Computed values

r2SCAN run on orthorhombic Co7Ge4 (Cmcm, #63) finished: ρ_calc = 8.82 g/cm3, ΔE vs. competing phases = 100 meV/atom, crystal binding energy relative to isolated atoms = 4.39 eV/atom, N(EF) = 0.60 per eV per atom